Simulation summary

Mo3Si (Pm-3n), off-center C on Mo's site by LAK + defect scattering theory (remark: not checked against measurements) -> residual resistivity in the dilute limit 16.4 μΩ cm per at.%
wurtzite CdS (P63mc), Li on Cd's site by r²SCAN+rVV10 -> distance from the Li atom to its nearest neighbour, S (charge +1) 2.29 Å, displacement of the Li atom from the lattice site (charge +1) 0.47 Å
Sc(CH3C(CH2)CH3)Cl2(ads) on Al3Sc(111) (Al/Sc termination) by optB88-vdW//rev-vdW-DF2 (remark: the same calculation in rev-vdW-DF2 missed its lab check) -> formation energy (against Sc(s), CH4(g), HCl(g) and H2(g)) -2.93 eV
amorphous mixed oxide of indium, gallium and zinc in the atomic proportions 1:1:2, Zn atom (bonded to 4 O at 1.91 to 2.09 Å), defect-free, quenched sample 3 by r²SCAN with semicore states (remark: such values missed their lab check; a learned potential made the glass) -> quadrupole coupling C_Q of ⁶⁷Zn -23.1 MHz
the reaction C2H5* → CH3CH* + H* on Rh(211) by rev-vdW-DF2 -> C-H distance in the transition state (breaking bond) 1.63 Å, magnitude of the transition state's imaginary frequency (rigid slab) 770 cm-1, net Bader charge on the adsorbate in the transition state -0.13 e, zero-point correction to the forward barrier -0.11 eV
amorphous mixed oxide of indium, gallium and zinc in the atomic proportions 2:1:1, In atom (neighbours O at 2.12, 2.16, 2.20, 2.22, 2.23 and 2.30 Å; nearest metal Zn at 2.89 Å; 4.72 Å from the defect) at an O vacancy (charge +1; the missing O was bonded to 1 In, 2 Ga and 1 Zn; nearest metals Ga at 1.8 Å, Ga at 1.9 Å, In at 2.2 Å, Zn at 2.2 Å and In at 3.7 Å) by LAK on r²SCAN geometries (remark: not checked against measurements; a learned potential made the glass; the isotropic part lacks core polarization; this form is never the stable one in HSE06) -> isotropic ¹¹⁵In hyperfine coupling 65.8 MHz, principal ¹¹⁵In hyperfine value (smallest in size) 63.6 MHz, principal ¹¹⁵In hyperfine value (middle in size) 63.8 MHz, principal ¹¹⁵In hyperfine value (largest in size) 70.0 MHz
the aqueous half-reaction [CrF4(H2O)2]⁻ + e⁻ ⇌ [CrF4]²⁻ + 2 H2O by ωB97M-V/SMD//B3LYP-D4 with no outer waters and a literature proton hydration energy (remark: this method missed its lab check; the method's mean absolute error on like measurements is 0.49 V) -> standard reduction potential vs SHE -1.10 V
interstitial H in amorphous In-Ga-Zn oxide (In:Ga:Zn = 4:1:1), mean over 7 sites with 2 In around the site, Fermi level at the conduction band minimum, against ½H2 by HSE (remark: a learned potential made the glass; not checked against measurements) -> formation energy (charge -1, counting only the hydride at -1) 1.16 eV
CH3C(O)NCH2 on the (10-15) surface of ruthenium by rev-vdW-DF2 -> shortest bond from adsorbate C to surface Ru 2.24 Å, shortest bond from adsorbate N to surface Ru 1.94 Å, shortest bond from adsorbate O to surface Ru 2.09 Å, longest C-N bond length within the adsorbate 1.44 Å, C-C bond length within the adsorbate 1.50 Å, C-O bond length within the adsorbate 1.29 Å
unsupported (001) nanosheet comprising 6 cationic layers of m-HfO2 (P21/c), with 2 NH3 taken up on each face per 26 Å² cell by r²SCAN+rVV10 (remark: not checked against measurements) -> mean cation Bader charge in cation layer 1 (counted from the surface, mean of both faces) 2.61 e, mean cation Bader charge in cation layer 2 (counted from the surface, mean of both faces) 2.65 e, mean cation Bader charge in cation layer 3 (counted from the surface, mean of both faces) 2.65 e
clean (10-10)-oriented slab of wurtzite ZnO, ligand transfer O* + SiF4 → O-SiF3* + F*, which hands F to a top Zn atom (originally bonded to 3 O), 1.34 nm² cell by r²SCAN+rVV10 (remark: not checked against measurements) -> adsorption energy before reaction (negative if bound) -1.91 eV, reaction energy (from the separated reactants to the product) -1.45 eV
low-density a-InGaZnO4 model with ρ = 4.75 g·cm⁻³, O atom (bonded to 1 In, 1 Ga and 1 Zn; 2.78 Å from the defect) at interstitial H (charge -1; as H on metal; nearest metals Zn at 1.7 Å, In at 1.8 Å, Zn at 2.9 Å, In at 3.2 Å and Ga at 3.3 Å) by LAK on r²SCAN geometries (remark: such values missed their lab check; a learned potential made the glass; usually not the lowest form at this charge) -> quadrupole coupling C_Q of ¹⁷O 4.55 MHz
LaIr2As2 (P4/nmm), r2SCAN structure by r²SCAN + SOC + Boltzmann transport with a constant mean free path (remark: not checked against measurements) -> transverse orbital magnetoresistance Δρ/ρ (averaged over three axes, with field times mean free path at 100 T nm) 1.6 %, transverse orbital magnetoresistance Δρ/ρ (averaged over three axes, with field times mean free path at 1000 T nm) 39 %, longitudinal orbital magnetoresistance Δρ/ρ (averaged over three axes, with field times mean free path at 100 T nm) 0.34 %, longitudinal orbital magnetoresistance Δρ/ρ (averaged over three axes, with field times mean free path at 1000 T nm) 7.6 %
Y:HfO2 in the antipolar Pbca phase, 6.25 cation% Y, with compensating V_O on 1.56% of O sites, stress-free, one quasi-random Hf30Y2O63 cell by LDA -> shortest edge of the pseudocubic cell 4.980 Å, middle edge of the pseudocubic cell 5.022 Å, longest edge of the pseudocubic cell 5.189 Å
corundum (Al2O3), V_Al center, charge +2, spin 3/2, about C1 symmetry, nucleus: O with 1 O at 1.48 Å and 2 Al at 2.07 to 2.08 Å, 2.71 Å from the atom with the most spin by HSE (remark: a lower, rearranged state exists; the state is in doubt) -> principal ¹⁷O hyperfine value (smallest in size) -1.75 MHz, principal ¹⁷O hyperfine value (middle in size) -5.35 MHz, principal ¹⁷O hyperfine value (largest in size) -8.98 MHz, core-polarization part of the isotropic ¹⁷O hyperfine coupling 2.95 MHz
SiOCN glass (H atomic fraction 11%, model stoichiometry Si40O40N18C10H14), reaction Si-O + H2 → Si-H + H-O of one molecule with one Si-O bond, at one 1.67 Å bond picked for a low transition state, with the attacked Si bonded to 3 O and 1 C, and the leaving O to 2 Si at an angle of 158° to the bond by PBE0-D3(BJ) on r²SCAN+rVV10 geometries (remark: the glass is a bond-switching model; the highest of 2 saddles) -> calculated gap of the cell at Γ (at the transition state) 6.16 eV
amorphous In-Ga-Zn oxide (In:Ga:Zn = 1:4:1), In atom (neighbours O at 2.13, 2.29, 2.31 and 2.32 Å; nearest metal Ga at 3.14 Å; 1.23 Å from the defect) with the most spin in its sphere at an O vacancy (charge +1; the missing O was bonded to 1 In and 2 Ga; nearest metals In at 1.2 Å, Ga at 2.6 Å, Ga at 3.1 Å, Ga at 3.3 Å and Zn at 3.4 Å) by LAK on r²SCAN geometries (remark: a learned potential made the glass; this form is never the stable one in HSE06) -> net s spin on the atom (in its PAW sphere) 0.272 electrons, net p spin on the atom (in its PAW sphere) 0.084 electrons, net d spin on the atom (in its PAW sphere) -0.009 electrons
O2 adsorbed on bare MgO(100), coverage 0.71 per nm², intact by r²SCAN+rVV10 -> net Bader charge on the adsorbate -0.04 e, vacuum level shift on adsorption -0.05 eV, magnitude of the adsorbate's Hirshfeld spin moment 1.96 μB
a-Si3N4 with 4.3 NH2/nm² and 4.3 NH/nm², reaction iPrOH → OiPr* + H* (by O-H scission, opening one of the surface's Si-N bonds; iPrOH = isopropanol), 1.16 nm² cell by r²SCAN+rVV10 (remark: one patch of a glass that a learned potential made; the slab has a lower form) -> Bader charge of the reacting Si atom at the transition state 3.15 e, Bader charge of the reacting N atom at the transition state -1.73 e, Bader charge of the reacting O atom at the transition state -1.24 e, Bader charge of the reacting H atom at the transition state 0.49 e
a free-standing (001) film of 5 cation layers cut from rutile (P42/mnm) TiO2, bare by r²SCAN+rVV10 (remark: this method missed its lab check) -> change from the bulk in the spacing between cation layers 1 and 2 (counted from the surface, mean of both faces) -26.2 %, change from the bulk in the spacing between cation layers 2 and 3 (counted from the surface, mean of both faces) 12.9 %
gas-phase dissociative electron attachment e⁻ + nBu → 1-C4H8 + H⁻, parent molecule: butyl radical by CCSD(T)//ωB97X-D3(BJ) (remark: not checked against measurements) -> thermochemical threshold energy at 0 K 0.67 eV
P_Se–V_Se complex with the vacancy across the layer in free-standing monolayer 2H-WSe2 by r²SCAN+rVV10 -> most stable charge with Fermi level in mid gap -1 e
interstitial fluorine at the coincidence boundary between the (110) face of tetragonal MoSi2 and the Ti-terminated TiN(111) surface, one solute atom per 0.71 nm², matched at 4:9 surface cells, rotated by 0.1°, TiN strained by 0.9% and 0.6% by GGA-PBEsol (remark: not checked against measurements; an idealized interface, with no sites tried inside the TiN) -> segregation energy from an interstitial site in bulk MoSi2 (negative if bound) (most stable site) -4.21 eV
Si-terminated C54 TiSi2(111) slab with Ir substituted at one Si site 0.6 Å below the surface, axes a < b < c, Ir relaxes off the site by r²SCAN+rVV10 on rescaled rev-vdW-DF2 geometries (remark: the same calculation in rev-vdW-DF2 missed its lab check on pure metals; the clean surface is partly reconstructed; metastable, as a structure with a displaced host atom lies lower) -> substitution energy (Ir taken from solid Ir, Si returned to solid Si) 0.31 eV, segregation energy (from the like site 4.4 Å deep, negative if this site is favored) -0.19 eV
N on O's site in amorphous In-Ga-Zn oxide (In:Ga:Zn = 2:1:3), at an O site originally bonded to Zn at 1.98 Å, Zn at 2.08 Å, In at 2.17 Å, In at 2.22 Å by HISS (remark: a learned potential made the glass; not checked against measurements, and a related check on crystals missed; a single hole may be bound too weakly; one site in one model) -> effective correlation energy U 0.51 eV
an O vacancy with added 2 H near the interface of monoclinic HfO2(001) on amorphous SiO2, 0.5 Å into the monoclinic HfO2 from interface 2 by TASK (remark: one site in one model; a nearby site is lower; a lower state of another sort isn't counted; includes a wider rearrangement of the stack; the same calculation in HSE06 missed its lab check) -> transition level above valence band of monoclinic HfO2 (+2/0) 2.22 eV
CH3CH(ads) → CH3(ads) + CH(ads) on δ-Ni2Si(100) with Ni termination, axes b < a < c by RPBE//rev-vdW-DF2 (remark: not checked against measurements) -> reaction energy (each species adsorbed separately) 0.50 eV
amorphous InGaO_x (In/Ga = 1/1), O atom (bonded to 3 In and 1 Ga; 3.75 Å from the defect) at an O vacancy holding one H (charge +1; as H on metal; the missing O was bonded to 3 In; nearest metals In at 2.0 Å, In at 2.2 Å, In at 2.5 Å, Ga at 3.4 Å and In at 3.4 Å) by r²SCAN (remark: not checked against measurements; a learned potential made the glass; without the cell's charged background, about 0.2 eV higher per unit of positive charge; with the core hole its sign may differ) -> initial-state O 1s binding-energy shift (relative to its element's mean in the defect-free film) 0.15 eV, initial-state O 1s binding-energy shift (relative to the same atom without the defect) 0.04 eV
Al2O3 on InGaZn4O7 (both amorphous), O atom (bonded to 1 H at 0.98 Å, 1 Al at 1.92 Å and 1 Zn at 2.07 Å; bonded to the added H; 0.1 Å into the amorphous InGaZn4O7 from the interface) at C on O's site with added H (charge +4; spin moment 1 μB; 1.6 Å into the amorphous InGaZn4O7 from the interface) in a stack by PBEsol ΔSCF on HSE06 geometries (remark: atoms' shifts narrowly missed their lab check; one small model of the interface; includes a wider rearrangement of the stack; a lower structure may be missing) -> initial-state part of the O 1s shift (relative to the same atom without the defect) 1.72 eV, final-state (screening) part of the O 1s shift (relative to the same atom without the defect) 0.23 eV
bare Si(100), with buckled dimers (p(2×2)), P atom (bonded to 2 Si of the surface) of reacted PCl3 (split into P (on Si) and 3 × Cl (on Si)), coverage 0.85 per nm² by PBEsol ΔSCF on r²SCAN+rVV10 geometries (remark: not checked against measurements; other products may be lower) -> core-level P 2p3/2 binding-energy shift (relative to P bonded to 3 Cl in gaseous PCl3) -6.54 eV
gas-phase dissociation RhMeCl2 → RhMeCl + Cl by B2GP-PLYP-D3(BJ)//ωB97X-D3(BJ) (remark: not checked against measurements; a ground state's spin is unsure) -> bond dissociation energy at 0 K 2.86 eV
bare Mo(110), reaction Ru(EtCp)(NC4H4) → C11H12NRu* + H* (by C-H scission; Ru(EtCp)(NC4H4) = (ethylcyclopentadienyl)(pyrrolyl)ruthenium), 1.12 nm² cell, gas at 10 Pa by transition-state theory on r²SCAN+rVV10 (remark: this method missed its lab check on sticking probabilities; with estimated vibrations) -> log10 of the reverse rate constant in s⁻¹ (250 °C) 1.1, log10 of the reaction probability per collision (250 °C) 0.0